r2SCAN gives Pd2AuGa (P4/mmm) a rigidity modulus of 60.1 GPa, a Young's modulus of elasticity of 161 GPa, a Poisson's coefficient ν of 0.34, a ρ of 13 g/cm³, a bulk modulus −V(∂P/∂V) of 167 GPa and a universal anisotropy index A^U of 0.41.

r2SCAN predicts that Ti₄NbC₄ (I4/m, #87) has a rigidity modulus of 159 GPa, a Young's modulus of elasticity of 385 GPa, a Poisson's coefficient ν of 0.21, a ρ of 5.34 g/cm³, a bulk modulus −V(∂P/∂V) of 222 GPa and a universal anisotropy index A^U of 0.08.

r2SCAN gives ZrNi₅Si (P4/mmm, #123) a rigidity modulus of 68.7 GPa, a Young's modulus of elasticity of 183 GPa, a Poisson's coefficient ν of 0.34, a ρ of 7.80 g/cm³, a bulk modulus −V(∂P/∂V) of 186 GPa and a universal anisotropy index A^U of 0.08.

r2SCAN gives Nb₅Mo (P4/mmm, #123) a rigidity modulus of 37.4 GPa, a Young's modulus of elasticity of 105 GPa, a Poisson's coefficient ν of 0.41, a ρ of 8.84 g/cm³, a bulk modulus −V(∂P/∂V) of 188 GPa and a universal anisotropy index A^U of 1.8.